DFT results

| formula | space group | case | theory | remark | result |
|---|---|---|---|---|---|
| baddeleyite-type HfO2 | - | magnesium–hydrogen defect pair (Mg_Hf–H_i), charge 0, spin 1/2, about C1 symmetry, nucleus: Hf with 7 O at 2.04 to 2.27 Å, 2.1 Å from the atom with the most spin | HSE06 | this charge is never the stable one | atomic spin population (Voronoi partitioning) -0.008 electrons; local p-channel spin population (PAW-sphere projection) -0.001 electrons; d-projected spin magnetization within the atom's PAW sphere -0.009 electrons |
| alpha-Al2O3 | - | carbon atom occupying an oxygen lattice site (C_O), charge 0, spin 1, about C2 symmetry, nucleus: Al with 5 O at 1.83 to 2.06 Å and 1 C at 2.09 Å, 2.09 Å from the atom with the most spin, mean of 2 alike | PBEsol on HSE06 geometries | - | atomic spin population (Voronoi partitioning) 0.062 electrons |
| c-Si | - | aluminum–vacancy pair (Al_Si–V_Si), charge -1, spin 1, about D3d symmetry, nucleus: Si with 3 Si at 2.35 to 2.41 Å and 1 Al at 2.76 Å, with the most spin, mean of 6 alike | HSE06 | the ground state is unsure | atomic spin population (Voronoi partitioning) 0.184 electrons; s-orbital spin population in the atom's PAW sphere 0.021 electrons; local p-channel spin population (PAW-sphere projection) 0.067 electrons |
| quartz (SiO2) | P3221, no. 154 | iridium atom occupying a silicon lattice site (Ir_Si), charge 0, spin 3/2, about C1 symmetry, nucleus: Si with 4 O at 1.61 to 1.62 Å, 3.19 Å from the atom with the most spin | PBEsol on HSE06 geometries | - | atomic spin population (Voronoi partitioning) 0.012 electrons |
| 4H-SiC | P63mc | interstitial O, 4H polytype, charge +1, spin 1/2, about Cs symmetry, nucleus: Si with 1 O at 1.76 Å and 3 C at 1.83 to 1.86 Å, 2.55 Å from the atom with the most spin, mean of 2 alike | DD-PBE0 on HSE06 geometries | - | atomic spin population (Voronoi partitioning) 0.008 electrons |
| hexagonal La2O3 | - | vacancy on the lanthanum sublattice (V_La), charge -2, spin 1/2, about Cs symmetry, nucleus: La with 8 O at 2.34 to 2.88 Å, 2.75 Å from the atom with the most spin | DD-PBE0 on HSE06 geometries | this charge is never the stable one; the state is in doubt | atomic spin population (Voronoi partitioning) -0.008 electrons |
| beta-Si3N4 | P63/m, no. 176 | arsenic atom occupying a nitrogen lattice site (As_N), charge +1, spin 1/2, on the N site with 3 Si at a mean 1.73 Å, about C3h symmetry, nucleus: Si with 4 N at 1.73 to 1.77 Å, 3.38 Å from the atom with the most spin, mean of 6 alike | PBEsol on HSE06 geometries | this charge is never the stable one | atomic spin population (Voronoi partitioning) 0.002 electrons |
| zinc-blende Si0.5Ge0.5 | - | carbon–vacancy defect pair (C_Si–V_Si), an ordered alloy, charge +1, spin 1/2, about Cs symmetry, nucleus: Si with 4 Ge at 2.40 to 2.42 Å, 6.33 Å from the atom with the most spin | HSE06 | sensitive to the k-mesh | atomic spin population (Voronoi partitioning) 0.031 electrons; s-orbital spin population in the atom's PAW sphere 0.001 electrons; local p-channel spin population (PAW-sphere projection) 0.011 electrons; d-projected spin magnetization within the atom's PAW sphere 0.001 electrons |
| wurtzite GaN | P63mc | F on N's site, charge +1, spin 1/2, about Cs symmetry, nucleus: F with 3 Ga at 2.05 to 2.07 Å, part of the defect, 2.67 Å from the atom with the most spin | PBEsol on HSE06 geometries | this charge is never the stable one | atomic spin population (Voronoi partitioning) 0.125 electrons |
| ordered Hf0.5Zr0.5O2 | Pc, no. 7 | fluorine–hydrogen defect pair (F_O–H_i), polar orthorhombic phase, Hf and Zr in alternate (001) planes, charge +1, spin 1/2, on the O site with 1 Hf and 2 Zr at a mean 2.11 Å, about C1 symmetry, nucleus: Zr with 6 O at 2.10 to 2.40 Å and 1 F at 2.20 Å, with the most spin | HSE06 | this charge is never the stable one | atomic spin population (Voronoi partitioning) 0.460 electrons; s-orbital spin population in the atom's PAW sphere 0.040 electrons; local p-channel spin population (PAW-sphere projection) -0.001 electrons; d-projected spin magnetization within the atom's PAW sphere 0.349 electrons; f-projected spin magnetization within the atom's PAW sphere 0.001 electrons |
| monoclinic ZrO2 | - | chlorine atom occupying an oxygen lattice site (Cl_O), charge 0, spin 1/2, on the O site with 3 Zr at a mean 2.09 Å, about C1 symmetry, nucleus: Zr with 7 O at 2.06 to 2.30 Å, 3.3 Å from the atom with the most spin | DD-PBE0 on HSE06 geometries | - | atomic spin population (Voronoi partitioning) 0.022 electrons |